Simulation summary

Pt₂Si (space group I4/mmm, #139), free-standing 1.83 nm thick (112) film, number of atomic layers N = 9
functional: PBEsol on rescaled r2SCAN geometries
density of states at the Fermi level: 0.284 states/(eV atom)

ScAl (space group Pm3̄m, #221), free-standing 1.01 nm diameter [110] nanowire, 20 atoms/cell, cell formula Al₁₀Sc₁₀
functional: RPBE on rescaled r2SCAN geometries
density of states at the Fermi level: 0.535 states/(eV atom)

OsSi (space group Pm-3m), free-standing 0.81 nm diameter [100] nanowire, 12 atoms per repeat, as Os6Si6
functional: RPBE on rescaled r2SCAN geometries
remark: functionals differ widely on its moments; its moments gain little, and may vanish with more k-points
density of states at the Fermi level: 0.976 states/(eV atom)

Ta (space group Im3̄m, #229), randomly placed Mo atoms on Ta sites, N_defects/N_sites = 3.0/100
functional: PBEsol
density of states at the Fermi level: 1.2 states/(eV atom)

Al (space group Fm3̄m, #225), randomly placed Ti atoms on Al sites, N_defects/N_sites = 2.9/100
functional: LDA on PBEsol geometries
density of states at the Fermi level: 0.43 states/(eV atom)

MoP (space group P-6m2), free-standing 1.21 nm diameter [2-1-10] nanowire, 26 atoms per repeat, as Mo13P13
functional: r²SCAN
remark: magnetic here, unlike the bulk, perhaps spuriously; functionals differ widely on its moments; another spin state competes; another spin state is nearly tied, and may conduct very differently
density of states at the Fermi level: 0.422 states/(eV atom)

Al₃Ti (space group I4/mmm, #139), randomly placed interstitial N atoms, tetragonal D022, 6.2 defects for every 100 host lattice sites
functional: PBEsol
density of states at the Fermi level: 0.36 states/(eV atom)

TiSi₂ (space group Cmcm, #63), free-standing 4.28 nm thick (010) film, 31 atomic layers, Si termination top and bottom, bulk-truncated d_12(Si–Ti) = 1.99 Å
functional: RPBE on rescaled r2SCAN geometries
density of states at the Fermi level: 0.346 states/(eV atom)